First-principles data

With DD-PBE0 on HSE06 geometries, we obtain for La on Hf's site in monoclinic HfO2 (space group P21/c) (charge +1, spin 1, about C1 symmetry, nucleus: Hf with 7 O at 2.02 to 2.29 Å, 3.92 Å from the atom with the most spin) (remark: a lower, rearranged state exists; the isotropic part lacks core polarization) a Hf-177 isotropic HFCC of 2.60 MHz and an axial part (A∥ − A_iso)/2 of the ¹⁷⁷Hf hyperfine tensor of 1.75 MHz.